With r2SCAN meta-GGA, we obtain for Sr2CoAsN in P4/mmm, #123 an unscreened Drude plasma energy of 2.93 eV, a minimum Drude plasma frequency over polarization directions of 1.88 eV, a position of the lowest plasmon resonance of 9.91 eV, a solar absorptance αs (opaque) of 64 %, a daylight transmittance of a 10 nm film of 46 % and a hyperbolic bandwidth of 0.34 eV.
With r²SCAN+rVV10, we obtain for C6H4Br2S3 in P21/c, #14 an electron effective mass me* at 14° from c of 3.0 m_0, an electron effective mass along the b axis of 4.4 m_0 and an effective mass of conduction electrons along a direction inclined 14° to the reciprocal lattice vector a* of 6.8 m_0.
Calculations on La3NiPt2Zn3 in P-62m, #189 with r2SCAN meta-GGA yield a heat of formation of -0.8 eV per atom.
With r2SCAN meta-GGA, we obtain for Y3PdPt2In3 in P-62m, #189 an unscreened Drude plasma energy of 4.03 eV, a minimum Drude plasma frequency over polarization directions of 3.13 eV, a solar absorptance αs (opaque) of 46 %, a daylight transmittance of a 10 nm film of 24 % and an average imaginary part of the interband relative permittivity (800–2500 nm) of 23.
Calculations on La2Ag2In in P4/mbm with r2SCAN meta-GGA yield a worst-axis resistivity scaling figure of merit ρ0 × λ of 22.3 ×10⁻¹⁶ Ω m².
With r2SCAN meta-GGA, we obtain for Y11Pt4Zn9 in Cmmm, #65 a mean atoms-in-molecules (AIM) charge on Y of 1.57 e, a mean atoms-in-molecules (AIM) charge on Pt of -1.90 e and a mean atoms-in-molecules (AIM) charge on Zn of -1.07 e.
Calculations on Rh2AuGe in P4/mmm, #123 with r2SCAN meta-GGA yield a stiffness matrix element C11 of 279 GPa, a stiffness matrix element C12 of 156 GPa, a stiffness matrix element C13 of 160 GPa, a stiffness matrix element C33 of 251 GPa, a stiffness matrix element C44 of 70.1 GPa and a stiffness matrix element C66 of 51.9 GPa.
With HSE06 hybrid DFT, we obtain for BaYbMnSe3 in Cmcm, #63 a calculated minimum vertical gap between the valence and conduction bands of 1.22 eV.
Calculations on NaCa2TcN4 in Pmn21 with r2SCAN meta-GGA yield a bandgap (r2SCAN, SOC not included) of 2.50 eV.
With r²SCAN+U+rVV10, we obtain for RbBiCuBr6 in P1 a modulus of the Cu atomic spin moment with SO coupling of 0.49 μB.
With r2SCAN meta-GGA, we obtain for HfRhAl in Pnma, #62 an electron occupation of the 5d subshell per hafnium atom of 2.9, a DOS-weighted average of E − EF over occupied Hf 5d states of -2.80 eV, an electron occupation of the 4d subshell per rhodium atom of 8.4, a DOS-weighted average of E − EF over occupied Rh 4d states of -3.35 eV, an electron occupation of the 3p subshell per aluminum atom of 2.3 and a DOS-weighted average of E − EF over occupied Al 3p states of -3.42 eV.
With r2SCAN meta-GGA, we obtain for ScAgAl in P63/mmc, #194 a worst-axis resistivity scaling figure of merit ρ0 × λ of 15.4 ×10⁻¹⁶ Ω m².
Calculations on FrGaS2 in C2/c, #15 with r²SCAN+rVV10 yield a mean atomic volume of 31 Å^3/atom.
With r2SCAN meta-GGA, we obtain for Cs3RbV2O7 in C2/m, #12 a mean atomic volume of 21 Å^3/atom.
Calculations on AgCrSnCl6 in P312 with r²SCAN+U+rVV10 yield a Cr–Cl nearest-neighbor distance of 2.37 angstrom, an Ag–Cl nearest-neighbor distance of 2.69 angstrom and a Sn–Cl nearest-neighbor distance of 2.83 angstrom.
Calculations on C18H20CuN2O4 in P-1 with r²SCAN+rVV10 yield an avg. Bader vol. (N) of 11.3 Å^3, an avg. Bader vol. (H) of 5.9 Å^3, an avg. Bader vol. (Cu) of 11.1 Å^3, an avg. Bader vol. (C) of 9.5 Å^3 and an avg. Bader vol. (O) of 14.6 Å^3.
With r²SCAN+rVV10, we obtain for Ag2TeSe2S in Cc, #9 a VBM-referenced center of mass of the occupied Se 4p partial DOS of -3.22 eV, an electron occupation of the 3p subshell per sulfur atom of 4.7 and a VBM-referenced center of mass of the occupied S 3p partial DOS of -3.54 eV.
With r2SCAN meta-GGA, we obtain for NiCu5Zn6 in Cmmm, #65 a heat of formation of -0.1 eV per atom.
With r2SCAN meta-GGA, we obtain for Ga(SO4)F in P-1, #2 a ΔE(VB1–VB2) of 0.12 eV.
With r²SCAN+rVV10, we obtain for RbInThCl6 in P-31c an electric field gradient Vzz at Cl of 3.49 ×10²¹ V/m², an asymmetry parameter of the electric field gradient at Cl of 0.62, an unsigned quadrupole coupling constant (QCC) of Cl of 6.90 MHz and a highest ν_NQR(Cl) of 3.67 MHz.
With r2SCAN meta-GGA, we obtain for VFe2Pd6 in C2/m, #12 a magnetic moment per atom of 0.6 μB per atom.
With r2SCAN meta-GGA, we obtain for KGdW2O8 in C2/c a magnetic moment per atom of 0.6 μB per atom.
Calculations on TiNbB2 in Amm2, #38 with r2SCAN meta-GGA yield an unsigned quadrupole coupling constant (QCC) of Nb of 30.9 MHz and a highest ν_NQR(Nb) of 4.91 MHz.
With r²SCAN+rVV10 shifted to the HSE06 gap, we obtain for GeSe in Cmcm a n (E ∥ a, λ = 589 nm) of 8.70, a b-axis refractive index at 589 nm of 4.00 and a RI at 589 nm (along c) of 8.25. Experimentally, GeSe (Pnma) has a refractive index of 4.25 (at 589 nm).